Q: What does DFT-r2SCAN give for the Mn-H pair (Mn on Cu's site and interstitial H) in Cu in Fm-3m (108-site supercell, 1.93 Å apart, sharing 4 host neighbours, H beside 5 Cu)?
A: The magnetic moment of Mn is 3.87 μB and the magnetic moment of H is 0.01 μB.